PET-OMAD-S (machine-learned potential) predicts that YZr₂Rh₃ (space group P4/mmm) has a min. optical phonon freq. at Γ (imag. as negative) of 57.24 cm⁻¹.
r2SCAN predicts that Ti5AlMo3Ni3 (space group Cmm2) has a theoretical band gap of 0.00 eV.